Task: estimate the DFT-PBEsol result for Ti on the Si site at the Σ11 (113)[1-10] symmetric tilt grain boundary in fluorite CoSi<sub>2</sub> (solute coverage of one atom per 0.94 nm²) (remark: not checked against measurements; the fracture surfaces are metastable).
Answer: change in Griffith work of interfacial separation per solute atom (Rice-Wang, negative if embrittling), solute kept at the site where cleavage finds it 0.23 eV

Q: What does DFT-PBEsol give for carbon at the Σ7 (21-30)[0001] symmetric tilt grain boundary in hcp ruthenium (solute coverage of one atom per 0.61 nm²) (remark: only its sign in r2SCAN was checked against measurements; the host has moments that may be an artifact)?
A: The change in Griffith work of interfacial separation per solute atom (Rice-Wang, negative if embrittling), solute at the energetically preferred site on either fracture surface is -0.36 eV.

Q: What does RPBE give for Ti-for-Ru substitution at the Σ5 (310)[001] symmetric tilt grain boundary in RuAl of CsCl type (solute coverage of one atom per 0.84 nm²) (remark: not checked against measurements)?
A: The change in Griffith work of interfacial separation per solute atom (Rice-Wang, negative if embrittling), solute at the energetically preferred site on either fracture surface is -0.51 eV.

Task: estimate the DFT-PBEsol result for Al substituting for Si at the (131) twin boundary in C54 TiSi2 (one solute atom per 0.73 nm², with a the shortest axis and c the longest) (remark: not checked against measurements).
Answer: change in Griffith work of interfacial separation per solute atom (Rice-Wang, negative if embrittling), solute at the energetically preferred site on either fracture surface -0.20 eV

Task: estimate the DFT-r2SCAN result for H at the Σ9 (111)/(-1-15)[1-10] ATGB of fcc Cu (solute coverage of one atom per 1.00 nm²) (remark: only its sign was checked against measurements).
Answer: change in Griffith work of interfacial separation per solute atom (Rice-Wang, negative if embrittling), solute at the energetically preferred site on either fracture surface -0.64 eV and change in the Griffith work of interfacial separation due to the solute (most stable site on either fracture surface) -0.10 J/m2

Q: What does RPBE give for substitutional Ru on the Sc site at the Σ5 (310)[001] symmetric tilt grain boundary in L1₂-ordered Al<sub>3</sub>Sc (solute coverage of one atom per 1.06 nm²) (remark: not checked against measurements)?
A: The change in Griffith work of interfacial separation per solute atom (Rice-Wang, negative if embrittling), solute at the energetically preferred site on either fracture surface is -0.16 eV.

Task: estimate the RPBE result for copper at the coincidence-lattice interface between the (0001) face of Ru and the (001) face of TiN (1 solute per 1.01 nm², 16:11 surface unit cell match, twist angle 4.3°, TiN strain 3.1% and -0.2%) (remark: the same calculation in r2SCAN missed its lab check; an idealized interface, with no sites tried inside the TiN).
Answer: Rice-Wang change in work of separation per solute atom, solute on the Ru fracture surface (negative if embrittling) 0.29 eV

Q: What does RPBE give for Al segregated to the coincidence interface between Mo(110) and Ru(0001) (1 solute per 1.05 nm², 15:16 surface unit cell match, twist angle 24.7°, Ru strain 3% and 0.9%) (remark: the same calculation in r2SCAN missed its lab check; an idealized interface, with no sites tried inside the Ru)?
A: The Rice-Wang change in work of separation per solute atom, solute on the Mo fracture surface (negative if embrittling) is -0.50 eV.

Task: estimate the RPBE result for interstitial N at the coincidence interface of Al3Sc(111) with Ta-terminated WC-type TaN(0001) (one solute atom per 0.87 nm², matched at 1:4 surface cells, rotated by 0°, TaN strained by -1.6% and -1.6%) (remark: the same calculation in r2SCAN missed its lab check; an idealized interface, with no sites tried inside the TaN; the conductor would break within itself first).
Answer: Rice-Wang change in work of separation per solute atom, solute on the TaN fracture surface (negative if embrittling) -1.81 eV

Q: What does DFT-PBEsol give for Cu-for-Ir substitution at the Σ5 (310)[001] symmetric tilt grain boundary in IrAl of CsCl type (solute coverage of one atom per 0.85 nm²) (remark: not checked against measurements)?
A: The change in Griffith work of interfacial separation per solute atom (Rice-Wang, negative if embrittling), solute at the energetically preferred site on either fracture surface is -0.21 eV.

Q: What does DFT-PBEsol give for H at the bcc Mo Σ9 (221)[1-10] symmetric tilt GB (solute coverage of one atom per 0.89 nm²) (remark: only its sign in r2SCAN was checked against measurements)?
A: The change in Griffith work of interfacial separation per solute atom (Rice-Wang, negative if embrittling), solute at the energetically preferred site on either fracture surface is -0.41 eV.

Q: What does RPBE give for the C interstitial at the coincidence-lattice interface between Al<sub>3</sub>Sc(111) and Ti-terminated TiN(111) (1 solute per 0.87 nm², 1:4 surface unit cell match, twist angle 0°, TiN strain -3.4% and -3.4%) (remark: the same calculation in r2SCAN missed its lab check; an idealized interface, with no sites tried inside the TiN; the conductor would break within itself first)?
A: The Rice-Wang change in work of separation per solute atom, solute on the Al<sub>3</sub>Sc fracture surface (negative if embrittling) is 0.06 eV.

Q: What does DFT-PBEsol give for S substituting for W at the coincidence interface of tetragonal WSi2(110) with Ta-terminated WC-type TaN(0001) (one solute atom per 0.71 nm², matched at 4:9 surface cells, rotated by 0.2°, TaN strained by 3.1% and 2.3%) (remark: the same calculation in r2SCAN missed its lab check; an idealized interface, with no sites tried inside the TaN; the conductor would break within itself first)?
A: The Rice-Wang change in work of separation per solute atom, solute on the TaN fracture surface (negative if embrittling) is -4.59 eV.

Task: estimate the DFT-PBEsol result for Ta-for-Al substitution at the Σ5 (310)[001] symmetric tilt grain boundary in NiAl of CsCl type (solute coverage of one atom per 0.78 nm²) (remark: not checked against measurements).
Answer: change in Griffith work of interfacial separation per solute atom (Rice-Wang, negative if embrittling), solute at the energetically preferred site on either fracture surface 0.19 eV

Task: estimate the DFT-r2SCAN result for silver at the coincidence-lattice interface of copper (111) with the nitrogen-terminated (0001) face of WC-type TaN (1 solute per 0.66 nm², 4:3 surface unit cell match, twist angle 30°, TaN strain -0.6% and -0.6%) (remark: this method missed its lab check; an idealized interface, with no sites tried inside the TaN; the fracture surfaces are metastable; the host has moments that may be an artifact).
Answer: Rice-Wang change in work of separation per solute atom, solute on the Cu fracture surface (negative if embrittling) -0.54 eV and solute-induced change in work of separation, with the solute on the Cu side after fracture -0.13 J/m2

Q: What does DFT-PBEsol give for W at the coincidence-site interface formed by Mo(110) and 3C-SiC(111) with Si termination (1 solute per 0.84 nm², 6:5 surface unit cell match, twist angle 19.5°, SiC strain 2.3% and 0.2%) (remark: the same calculation in r2SCAN missed its lab check; an idealized interface, with no sites tried inside the SiC; includes a transfer of charge that parted faces wouldn't have)?
A: The Rice-Wang change in work of separation per solute atom, solute on the SiC fracture surface (negative if embrittling) is 2.45 eV.

Task: estimate the DFT-r2SCAN result for carbon at the coincidence-lattice interface between the (111) face of Ir and the (001) face of TiN (1 solute per 1.02 nm², 16:11 surface unit cell match, twist angle 4.3°, TiN strain 3.6% and 0.3%) (remark: this method missed its lab check; an idealized interface, with no sites tried inside the TiN).
Answer: Rice-Wang change in work of separation per solute atom, solute on the TiN fracture surface (negative if embrittling) 1.84 eV and areal change in work of separation caused by the solute (negative if embrittling), solute on the TiN fracture surface 0.29 J/m2

Task: estimate the DFT-PBEsol result for As substituting for Si at the coincidence interface of B20 CoSi(001) with Ta-terminated WC-type TaN(0001) (1 solute per 1.54 nm², 8:21 surface unit cell match, twist angle 0°, TaN strain -0.5% and -1.5%) (remark: the same calculation in r2SCAN missed its lab check; an idealized interface, with no sites tried inside the TaN; the interface was relaxed in a higher electronic state; the conductor would break within itself first).
Answer: Rice-Wang change in work of separation per solute atom, solute on the CoSi fracture surface (negative if embrittling) -0.96 eV

Q: What does DFT-r2SCAN give for Cl substituting for Si at the coincidence interface of tetragonal MoSi2(110) with Si-terminated 3C-SiC(111) (1 solute per 0.71 nm², 4:9 surface unit cell match, twist angle 0.1°, SiC strain -2% and -2.3%) (remark: this method missed its lab check; an idealized interface, with no sites tried inside the SiC; includes a transfer of charge that parted faces wouldn't have)?
A: The Rice-Wang change in work of separation per solute atom, solute on the SiC fracture surface (negative if embrittling) is -2.68 eV and the areal change in work of separation caused by the solute (negative if embrittling), solute on the SiC fracture surface is -0.61 J/m2.

Task: estimate the RPBE result for Cu substituting for Si at the Σ11 (113)[1-10] symmetric tilt grain boundary in fluorite NiSi2 (one solute atom per 0.72 nm²) (remark: not checked against measurements).
Answer: change in Griffith work of interfacial separation per solute atom (Rice-Wang, negative if embrittling), solute kept at the site where cleavage finds it 1.00 eV

Q: What does DFT-r2SCAN give for Rh (fcc) sigma-3 (112)[1-10] symmetric tilt grain boundary containing H (solute coverage of one atom per 0.71 nm²) (remark: only its sign was checked against measurements)?
A: The change in Griffith work of interfacial separation per solute atom (Rice-Wang, negative if embrittling), solute kept at the site where cleavage finds it is -0.52 eV and the work of separation with solute minus that without, per area (solute not moved to another surface site after cleavage) is -0.12 J/m2.

Q: What does DFT-PBEsol give for interstitial O at the tetragonal WSi<sub>2</sub>(110)/Ti-terminated TiN(111) interface (1 solute per 0.71 nm², 4:9 surface unit cell match, twist angle 0.2°, TiN strain 1.2% and 0.4%) (remark: the same calculation in r2SCAN missed its lab check; an idealized interface, with no sites tried inside the TiN; the conductor would break within itself first)?
A: The Rice-Wang change in work of separation per solute atom, solute on the WSi<sub>2</sub> fracture surface (negative if embrittling) is -0.89 eV.

Q: What does DFT-PBEsol give for P substituting for Mo at the (114)[1-10] symmetric tilt grain boundary in C11b MoSi2 (one solute atom per 0.81 nm²) (remark: not checked against measurements; a lower, rearranged form isn't counted; the fracture surfaces are metastable)?
A: The change in Griffith work of interfacial separation per solute atom (Rice-Wang, negative if embrittling), solute at the energetically preferred site on either fracture surface is -3.71 eV.

Task: estimate the DFT-PBEsol result for H at the Σ9 (114)[1-10] symmetric tilt grain boundary in bcc W (one solute atom per 0.85 nm²) (remark: only its sign in r2SCAN was checked against measurements).
Answer: change in Griffith work of interfacial separation per solute atom (Rice-Wang, negative if embrittling), solute at the energetically preferred site on either fracture surface -0.71 eV